| Formula | Space group | Case | Method | Remark | Result |
|---|---|---|---|---|---|
| Li2HgSiSSe3 | Cm | - | DFT-HSE06 | - | mean distance from the Li site to its 4 nearest neighbours 2.499 Å |
| La6Al2NO | #225 | (110) in-plane biaxial strain of -3% | DFT-PBEsol | doubtful | density of states within about 0.2 eV of the Fermi level 0.458 states/eV per atom |